Simulation summary

## PbO (Pnma)
r2SCAN with spin–orbit coupling results
undoped Seebeck coefficient (900 K): -858 μV/K

## BaAuSe3 (P21/m, #11), holes in the valence band
r2SCAN with spin–orbit coupling results
remark: The undoped crystal's own electrons and holes change the coefficient by 10 μV/K or more up to 10²¹ per cm³ at 300 K, up to 10²¹ at 600 K and up to 10²¹ at 900 K, and the second set's often at heavier doping and lower temperature too. Those values, of which some even have their sign reversed, hang on the overlap, and on giving electrons and holes the same relaxation time. r2SCAN can close a real gap. HSE06 gives these bands no gap
Seebeck coefficient at 600 K (doping 1e+21 per cm³): -8 μV/K

## Sr2ZnPdO5 (Cmc21, #36), cobalt-on-zinc substitution
r2SCAN with HSE06 band edges results
remark: further charges may be stable
transition level above valence band (+3/+1): 0.17 eV

## CuInZrS3 (Cmcm)
r2SCAN with spin–orbit coupling results
remark: The undoped crystal's own electrons and holes change the coefficient by 10 μV/K or more up to 10¹⁸ per cm³ at 600 K and up to 10¹⁹ at 900 K, and the second set's often at heavier doping and lower temperature too. Those values hang on the gap, and on giving electrons and holes the same relaxation time. r2SCAN usually makes a gap too narrow. HSE06 gives these bands a gap of 1.14 eV
undoped Seebeck coefficient (300 K): 241 μV/K

## YCo4Si (P-6m2, #187)
r2SCAN with spin–orbit coupling results
magnetic anisotropy constant: 0.88 MJ/m³
magnetic anisotropy energy: 0.11 meV per magnetic atom
magnetic anisotropy field: 2.8 T
magnetic hardness parameter: 1.33
bound on the energy product: 124 kJ/m³

## Sc2Rh5GeB2 (P4/mbm, #127)
HSE06 with spin–orbit coupling results
undoped Seebeck coefficient with scattering by density of states (300 K): -4 μV/K

## Li2Sc2PdPtAl2 (P-4m2, #115)
DFT (r2SCAN) results
field gradient Vzz (Sc): -0.80 ×10²¹ V/m²

## SrAg2Ga2 (I4/mmm)
DFT (r2SCAN) results
wavelength (dip in reflectance): 500 nm

## Ca2CuAu3Ga4 (P-4m2, #115)
DFT (r2SCAN) results
remark: metallic, and in good metals electrons carry most of the heat
bulk over shear modulus: 4.41
longitudinal sound speed: 3.57 km/s
transverse sound speed: 1.49 km/s
mean sound speed: 1.69 km/s
Debye temperature: 186 K
minimum lattice thermal conductivity: 0.50 W/(m K)

## AgCu2NbSe4 (P-42m, #111), magnesium-on-copper substitution
hybrid DFT (HSE06) results
remark: further charges may be stable
transition level above valence band (0/-1): 1.82 eV
transition level below conduction band (0/-1): 0.20 eV

## GeAsP (C2, #5)
r2SCAN+rVV10 results
rms displacement at 298 K (Ge, a): 0.122 Å
rms displacement at 298 K (Ge, b): 0.085 Å
rms displacement at 298 K (Ge, c): 0.084 Å
rms displacement at 298 K (As, a): 0.110 Å
rms displacement at 298 K (As, b): 0.099 Å
rms displacement at 298 K (As, c): 0.098 Å

## Ce5Nb2O12 (C2/m, #12)
r2SCAN+U results
mean Bader basin volume (Ce): 18.2 Å³
mean Bader basin volume (Nb): 9.7 Å³
mean Bader basin volume (O): 14.8 Å³